Calculated properties

Within r2SCAN on HSE06 geometries, a vacancy of Si next to interstitial H in 3C-SiC [F-43m] (3C polytype, charge 0, spin 3/2, about C3v symmetry, nucleus: C with 4 Si at 1.88 to 1.90 Å, 2.91 Å from the atom with the most spin, mean of 3 alike) (remark: a state with opposed spins is lower; not HSE06's ground state; in a test radical the isotropic part was over 25% off the all-electron value) is found to have a ¹³C Fermi contact term a of 7.05 MHz and a dipolar part of the ¹³C hyperfine interaction, (A∥ − A_iso)/2 of 1.78 MHz.